| Formula | Symmetry | Case | Method | Remark | Result |
|---|---|---|---|---|---|
| AlCpI2 adsorbed on Al/Cu-terminated η2-CuAl(001) (axes b < c < a) | - | - | detailed balance with unit sticking on r²SCAN+rVV10//rev-vdW-DF2 | the same calculation in rev-vdW-DF2 missed its lab check on binding energies; an adsorbate's ring lies on the surface, and has nearly left its metal | lg(k_des/s⁻¹) at T = 200 °C -8.6; lg(k_des/s⁻¹) at T = 300 °C -3.7; lg(k_des/s⁻¹) at T = 400 °C -0.4 |
| rhombohedral bismuth selenide | No. 166 | calcium substitutional on bismuth | r²SCAN+rVV10 | - | Bader charge on Ca for defect charge state q = -1 1.47 e |